Calculated properties

Within DFT (PBEsol), Al_i in gallium(III) arsenide (GaAs) (charge state +1) is found to have a distance between Al and its nearest As neighbour of 2.42 Å, a bond-stretching force constant k between Al and its nearest As neighbor of 6.9 eV/Å², a 2nd to 4th shortest Al–As interatomic distance of 2.52 Å, a radial force constant kr between Al and each of the 2nd to 4th closest neighbouring As atoms of 4.6 eV/Å², a distance between Al and its nearest Ga neighbour of 2.63 Å and a bond-stretching force constant k between Al and its nearest Ga neighbor of 3.7 eV/Å².